With r²SCAN, we obtain for Al at the Σ7 (321)[-111] STGB of bcc Mo (A = 0.93 nm² per solute) (remark: not checked against measurements) a free-surface segregation energy, ΔE_seg^FS, relative to substitutional solute in bulk Mo, for the lowest-energy site on either fracture surface (negative = segregation favored) of -0.96 eV.